Simulation summary

Si3GeSn2 (space group Cm) (-1.5% uniaxial strain along [001]) was studied in MACE-MPA-0 (machine-learned potential), where its strain energy equals 1.316 meV/atom and its uniaxial tensile stress (negative in compression) equals -1.105 GPa.